Calculated properties

* an O vacancy with added N near the interface of amorphous ZrO2 on amorphous SiO2, 1.2 Å into the amorphous ZrO2 from interface 1: HISS (remark: one site in one model; shallow levels aren't counted; the defect moves or rebonds away from this site; includes a wider rearrangement of the stack; a more oxidized form may be more stable) stable charge state q at E_F = E_V (amorphous ZrO2) 5 e, q at E_F = E_CBM of amorphous ZrO2 -1 e
* InAlP2 (P-4m2, No. 115), Y_{Al} defect: r2SCAN with HSE06 band edges sole stable charge state 0.00 e
* Os adatom on Cu(100): RPBE (remark: the same calculation in r2SCAN+rVV10 missed its lab check on metal adatoms) E_b of the adatom relative to the free atom (negative = bound) -3.728 eV
* aqueous deprotonation step [Co(C10H13N2O8)(H2O)]⁻ → [Co(C10H12N2O8)(H2O)]²⁻ + H⁺, ligand, in any protonation state: ethylenediaminetetraacetate: ωB97M-V/SMD//B3LYP-D4 with no outer waters and a literature proton hydration energy (remark: this method missed its lab check; the method's mean absolute error on like measurements is 4.1 log units) acid dissociation constant (pKa) at 25 °C 1.5, standard-state reaction Gibbs free energy (25 °C) 8.8 kJ mol⁻¹
* bare β-Ga2O3(010), reaction Ga(OiPr)2* + iPrOH(g) → Ga(OiPr)3* + H* (on O) at a top Ga atom (originally bonded to 3 O), 1.37 nm² cell: HSE06-D3(BJ)//r2SCAN+rVV10 (remark: not checked against measurements; a state may be metastable; the surface is metastable, as it has a lower form) ligand uptake energy (negative = exothermic) -1.32 eV
* intermediate of the gas-phase ligand exchange MoO2F2 + Al(N(CH3)2)3 → MoO2(N(CH3)2)F + Al(N(CH3)2)2F, singlet, with both the old and the new bonds: ωB97X-D3(BJ) S − ΣS(free reactants) at 298 K, 1 bar -184.9 J/(mol K), Hirshfeld charge of the first reactant fragment -0.13 e
* amorphous indium gallium oxide (In:Ga = 3:1 in atomic ratio) with interstitial fluorine, at a site where it rests at charge -1 as a fluoride ion, with F bonded to In at 2.06 Å, In at 2.17 Å, Fermi level at the conduction band minimum, against ½F2: DFT-r2SCAN (remark: a learned potential made the glass; not checked against measurements; one site in one model; includes a lasting rearrangement of the glass) ΔE_f (charge -1) -2.88 eV
* m-ZrO2, Ca_{Zr}-V_{O} associate, charge +1, spin 1/2, on the O site with 3 Zr at a mean 2.09 Å, about C1 symmetry, nucleus: Ca with 6 O at 2.21 to 2.33 Å, part of the defect, 2.27 Å from the atom with the most spin: r2SCAN on HSE06 geometries (remark: this charge is never the stable one) ⁴³Ca nuclear quadrupole coupling constant -6.01 MHz, local spin population from Voronoi analysis -0.001 electrons
* clean C54-TiSi2(001) slab, surface Ti atom (bonded to 7 Si, and to N of the adsorbate; 0.3 Å above the adsorbate-free surface's top heavy atom) beside intact adsorbed W(NtBu)2(NMe2)2, coverage 0.64 per nm²: r2SCAN on r2SCAN+rVV10 geometries (remark: the thin slab distorts; the surface is metastable, as it has a lower form; partly dissociated, with a bond stretched by over 18%; a bond of the surface opens) ground-state Bader charge of Ti 1.48 e, Bader charge of Ti with the core hole (hole charge included) 1.08 e
* clean (100) surface of NiO, top Ni atom (originally bonded to 5 O) carrying 2 Cl and 1 py (the surface has 2 H on its O atoms; py = pyridine), 1.38 nm² cell: r2SCAN+rVV10 QTAIM charge of the Ni atom 1.17 e, total ligand charge from Bader analysis -1.22 e, outward shift of the Ni atom 1.31 angstrom, bond length from the Ni atom to its nearest bonded surface atom 2.04 angstrom, number of bonds still linking the Ni atom to the surface 2
* gas-phase oxidative addition Rh(hfac)(CO)2 + N2H4 → Rh(hfac)(NH2)2(CO)2, hfac: hexafluoroacetylacetonate: ωB97X-D3(BJ) (remark: a species has a lower, rearranged form) Rh Hirshfeld charge (product) 0.50 e
* bare cubic TaN(100), distorted, surface Ta atom (bonded to 5 N, and to Cl of the adsorbate; 0.5 Å below the adsorbate-free surface's top heavy atom) beside reacted SiH3Cl (split into SiH2 (on N and Ta), H (on Ta) and Cl (on Ta)), coverage 0.65 per nm²: r2SCAN on r2SCAN+rVV10 geometries (remark: the thin slab distorts; the surface is metastable, as it has a lower form; other products may be lower) ground-state Bader charge of Ta 1.89 e, Bader charge of Ta with the core hole (hole charge included) 1.37 e
* HfO2 (Pca2_1, No. 29), F_{O}-N_{O} associate, charge +1, spin 1/2, on the O site with 3 Hf at a mean 2.10 Å and the O site with 3 Hf at a mean 2.10 Å, about C1 symmetry, nucleus: Hf with 6 O at 2.03 to 2.28 Å and 1 N at 2.20 Å, 2.2 Å from the atom with the most spin: DFT-HSE06 (remark: the electron may be partly the host's own; the isotropic part lacks core polarization) principal component of A(¹⁷⁷Hf) with the smallest absolute value -19.6 MHz, intermediate-magnitude principal value of the ¹⁷⁷Hf hyperfine tensor -20.2 MHz, principal component of A(¹⁷⁷Hf) with the largest absolute value -21.2 MHz
* amorphous In-Zn mixed oxide with a molar In-to-Zn ratio of 2:1, O atom (of those within 4 Å) whose 1s level changes most at an O vacancy (charge 0): r2SCAN with a full core hole (remark: such values missed their lab check; a learned potential made the glass; some sites may ionize in a larger cell; some sites aren't minima in HSE06; some sites include a lasting rearrangement of the glass) site-matched ΔE_0 of the O K edge onset relative to the pristine host, averaged over 7 sites bonded to 3 In -0.46 eV, mean change in the oxygen K-edge X-ray absorption onset energy of the same atom on introducing the defect (6 sites coordinated to 3 In and 1 Zn) -0.13 eV, site-matched ΔE_0 of the O K edge onset relative to the pristine host, averaged over 5 sites bonded to 4 In -0.39 eV, shift of the intensity-weighted mean energy of the oxygen K-edge absorption from the same atom's defect-free value, averaged across 23 sites -0.09 eV, shift of the intensity-weighted mean energy of the oxygen K-edge absorption from the same atom's defect-free value, minimum over 23 sites -0.43 eV, shift in the centre of gravity of the O K-edge absorption with respect to the same atom in the absence of the defect, maximum across 23 sites 0.13 eV
* hexagonal GaN, S_{N}-Sn_{Ga} associate, net spin 0 μB at charge +2 and 1 μB at charge +1, in a metastable form at charge +2: DD-r2SCAN (remark: the pair isn't bound at some charges; from an extrapolated curve; such barriers missed their lab check, and real ones can be far lower) classical barrier for electron capture at charge state +2 (configuration-coordinate diagram) 0.03 eV, Marcus barrier for conduction-band electron capture by the +2 charge state 0.04 eV, Marcus barrier for hole capture in charge state +1 1.56 eV
* O vacancy near the SiO2-on-Si(001) interface after H addition to the defect, 1.1 Å into the amorphous SiO2 from interface 1: HISS (remark: one site in one model; not checked against measurements) E_bind of H (isolated-atom reference, positive = stable against loss of the atom), same charge +1 with and without the atom 4.24 eV, E_bind of H (isolated-atom reference, positive = stable against loss of the atom), same charge 0 with and without the atom 0.91 eV, hydrogen binding energy referenced to the free atom for a Fermi level at the silicon valence band edge (positive when bound) 2.46 eV, binding energy referenced to a single H atom in vacuum (Fermi level midway between the Si VBM and CBM, positive for exothermic binding) 1.76 eV, E_b vs. free H atom (E_F = E_C of Si, positive if bound) 1.05 eV